Calculated properties

At the HSE06 hybrid DFT level, Cl-doped amorphous In-Ga-O (one Cl_O, In:Ga = 1:2) (averaged over sites) (remark: a learned potential made the glass; not checked against measurements) shows a reaction energy of filling the O vacancy (negative if favourable) (from ½Cl2, charge 0 when empty and +1 when filled, Fermi level at the conduction band minimum) of -1.48 eV and a reaction energy of filling the O vacancy (negative if favourable) (from ½Cl2, charge +2 when empty and +1 when filled, Fermi level at the conduction band minimum) of -1.61 eV.

At the RPBE//r2SCAN+rVV10 level, the reaction BuSH → SBu* + H* (by S-H scission; BuSH = butanethiol) on clean TiC(100) surface (1.21 nm² of surface per supercell) (remark: not checked against measurements) shows a reaction energy (from the separated reactants to the adsorbed products, with the surface annealed) of -0.27 eV.

According to r2SCAN meta-GGA, 7 B/nm² at the interface of two hcp Ru(0001) crystals (lower layer first, close-packed rows parallel) (remark: an idealized interface) has a mean Bader charge of the interlayer's B atoms of -0.09 e and a shortest B-Ru distance of 2.04 Å.

According to rev-vdW-DF2, the reaction Al(N(CH3)2)(Me-amd)* → Al(N(CH3)2)* + Me-amd* on Al-terminated θ-CuAl2(001) (Me-amd: N,N'-dimethylacetamidinate) (remark: this method missed its lab check) has an activation barrier from the adsorbed reactant of 0.67 eV.

At the DFT (PBEsol) level, diffusion of interstitial chromium in CuAu-I ordered In0.5Ga0.5As (an ordered alloy, path: the lowest for long-range travel within one plane, charge +1) (remark: a rival form or path lies close; not checked against measurements) shows a migration volume (positive if pressure raises the barrier) of 5.3 Å³, a slope of the migration barrier with tensile biaxial strain in the (001) plane of -25 meV/%, a slope of the migration barrier with tensile strain under uniaxial stress along [100] of the tetragonal cell (minimum over orientations) of -21 meV/% and a slope of the migration barrier with tensile strain under uniaxial stress along [100] of the tetragonal cell (maximum over orientations) of -2 meV/%.

At the harmonic transition-state theory on optB88-vdW//rev-vdW-DF2 level, the elementary step CH3C(O)CHC(CH2)O* → CH3C(O)CHCCH2* + O* at the Al/Ir-terminated (110) surface of IrAl (remark: the same calculation in rev-vdW-DF2 missed its lab check on barriers) shows a log10 of the forward rate constant in s⁻¹ (200 °C) of 3.4, a log10 of the forward rate constant in s⁻¹ (300 °C) of 5.1, a log10 of the forward rate constant in s⁻¹ (400 °C) of 6.3 and a log10 of the backward rate constant in s⁻¹ (300 °C, per site at unit coverages) of 3.3.

According to r2SCAN+rVV10//rev-vdW-DF2, the step in which adsorbed CHCHCHC and adsorbed O react to give adsorbed CCHCHC and adsorbed OH on Rh(211) (remark: not checked against measurements; the slab's lower magnetic state isn't used) has a reaction energy (each species adsorbed separately) of -0.34 eV.

According to r2SCAN+rVV10, the reaction Mg* + 2 F* + SiCl4(g) → Mg vacancy + MgFCl(g) + SiFCl3(g) at a top Mg atom (originally bonded to 5 F) on (110) MgF2 surface (periodic surface cell, 1.58 nm² in area) (remark: this method missed its lab check on which materials etch) has an overall reaction energy per atom removed of 5.45 eV.

At the RPBE//rev-vdW-DF2 level, the step in which adsorbed CH3CH2C(O)CHCHCHCH and adsorbed O react to give adsorbed CH3CH2C(O)CHCHCCH and adsorbed OH on Mo(110) shows an activation barrier from the separately adsorbed reactants of 1.79 eV.

According to PBEsol on HSE06 geometries, a Si dangling bond (backed by three C) (charge -1; 0.4 Å into the 4H-SiC from the interface at the Si face (0001) of 4H-SiC; nearest its centre are Si at 0.0 Å, C at 2.0 Å and C at 2.0 Å) in a stack of SiO2 on the polar faces of 4H-SiC (model 3) (remark: atoms' shifts narrowly missed their lab check; one small model of the interface) has an initial-state Si 2p binding-energy shift caused by the defect (one atom 0.0 Å from the defect's centre) of -1.56 eV, an initial-state C 1s binding-energy shift caused by the defect (mean over 3 atoms 2.0 Å from the defect's centre) of -0.75 eV, an initial-state Si 2p binding-energy shift caused by the defect (one atom 3.0 Å from the defect's centre) of -0.55 eV, an initial-state Si 2p binding-energy shift caused by the defect (mean over 3 atoms 3.1 Å from the defect's centre) of -0.53 eV, an initial-state Si 2p binding-energy shift caused by the defect (one atom 3.2 Å from the defect's centre) of -0.52 eV and an initial-state O 1s binding-energy shift caused by the defect (one atom 3.2 Å from the defect's centre) of -0.50 eV.

According to optB88-vdW//r2SCAN+rVV10, the reaction Et2S → C2H5S* + C2H5* (Et2S = diethyl sulfide) on clean TiN(100) surface (1.16 nm² of surface per supercell) (remark: r2SCAN+rVV10 missed its lab check on barriers) has an activation barrier (from the adsorbed state) of 1.10 eV and a transition-state energy (relative to the separated reactants) of 0.04 eV.

According to HSE06 ΔSCF on r2SCAN geometries, a Ga atom (with a share of the trapped electrons; neighbours O at 1.90, 1.92 and 1.99 Å; nearest metal Ga at 2.48 Å; 3.2 Å from the defect) at interstitial H (charge -1; as a hydroxyl; nearest metals Ga at 2.6 Å, Zn at 2.7 Å, Ga at 3.1 Å, Ga at 3.2 Å and Ga at 3.3 Å) in amorphous gallium zinc oxide with an atomic Ga:Zn ratio of 5:1 (remark: not checked against measurements; a learned potential made the glass; metals trap two of the electrons, and in HSE06 such forms are almost never as stable as charge +1; includes a lasting rearrangement of the glass; without the cell's charged background, about 0.2 eV higher per unit of positive charge) has a core-level Ga 2p binding-energy shift (relative to its element's mean in the defect-free film) of -0.31 eV.